Simulation summary

r2SCAN gives cadmium substituting for thallium in TlMgF3 (Pm-3m, no. 221) (1 in 8) a lattice constant a of 4.071 angstrom, an avg. dopant–NN distance (12 neighbors) of 2.852 angstrom and a volume change per atom of -0.696 %.